Calculations on hcp-Ru STGB (101̄2)[12̄10] with Ta solute (one solute per 0.69 nm² of GB, occupying the Ru site that is most compressed) with r2SCAN meta-GGA (remark: this method missed its lab check) yield a segregation energy from substitutional solution in bulk ruthenium (negative when the solute is bound) of 0.07 eV.